hydroxylated monoclinic HfO2(-111), with 2.3 terminal OH and 2.3 bridging OH per nm², Ru atom (in a molecule with no bond to the surface; bonded to 10 C) of intact adsorbed Ru(EtCp)2, coverage 0.76 per nm² / HSE06 ΔSCF on r²SCAN+rVV10 geometries (remark: not checked against measurements; less sure for a transition metal in a compound) / core-level Ru 3d5/2 binding-energy shift (relative to Ru bonded to 10 C in gaseous Ru(EtCp)2): -0.28 eV